With HSE06, we obtain for BaBi₂F₁₂ in P1̄ a calculated E_g (1L) of 5.21 eV.
Calculations on Ca₂Pd₂Si(010) surface in Fdd2 (terminated by a half layer of Ca, with Si beneath and, on the other side, terminated by a half layer of Ca, with 2 Pd beneath) with r2SCAN yield a mean surface energy γ of 1.17 J/m^2 and a mean surface stress (f_xx + f_yy)/2 (tension positive) of 1.1 N/m.
Calculations on chlorine replacing oxygen (ClO) in Ag₂Ti₄O₉ in C2/m (Wyckoff position 4i (0.48, 0, 0.14)) with r2SCAN with HSE06 band edges yield a transition level ε(+/0) measured from the VBM of 2.36 eV and a transition level ε(+/0) measured down from the CBM of 0.81 eV.
Calculations on a barium vacancy (VBa) in BaGa(BO₃)F₂ in P6₃/m with r2SCAN with HSE06 band edges yield a transition level ε(−/2−) measured from the VBM of 2.06 eV and a transition level ε(−/2−) measured down from the CBM of 5.16 eV.
With r2SCAN, we obtain for manganese(III) sulfide(0001) surface in R3̄ (terminated by a half layer of Mn, with 3 S beneath) an on-site magnetic moment μ of the outermost Mn atoms of 3.90 μB.
Calculations on Se on Cd's site in Cd4ZnSe5 in R3m (site 3a at 0 0 0.4) with r2SCAN+rVV10 with HSE06 band edges yield a transition level ε(−/2−) measured from the VBM of 1.39 eV and a transition level ε(−/2−) measured down from the CBM of 0.18 eV.
With r2SCAN with HSE06 band edges, we obtain for oxygen replacing arsenic (OAs) in TaRuAs in F4̄3m a number of unpaired electrons in the 0 charge state of 1, a number of unpaired electrons in the -1 charge state of 0.00, a number of unpaired electrons in the -2 charge state of 1 and a number of unpaired electrons in the -3 charge state of 0.00.
Calculations on a platinum interstitial (Ptᵢ) in β-silicon nitride in P6₃/m with HSE06 (remark: further charges may be stable) yield a zero-phonon line (ZPL) for electron capture at q = +1 of 3.91 eV, a reorganisation energy λ for electron capture by a centre of charge +1 of 1.41 eV, a mean phonon energy ħω for electron capture at q = +1 of 55 meV, a classical barrier for electron capture by multiphonon emission at a center of charge +1 of 1.11 eV, a PL band maximum ħω_max for radiative capture of a CBM electron in charge state +1 of 2.50 eV and a PL FWHM (300 K, electron capture, initial charge +1) of 0.74 eV.